Crystal & Symmetry & Functional & Calculated energy gap [eV] \\
\hline
VO2F·H2O & P1 & HSE06 & 3.84 \\